Calculated properties

hydroxyl-terminated alpha-Al2O3(0001) with 5.1 terminal and 5.1 bridging OH groups per square nanometer, adsorbed product of the step O-H* + SiH3(NiPr2) → O-SiH3* + HNiPr2, coverage 0.73 per nm² / r2SCAN on r2SCAN+rVV10 geometries (remark: the product may have lower forms) / vacuum-level shift upon adsorption (vs. the adsorbate-free surface): 0.14 eV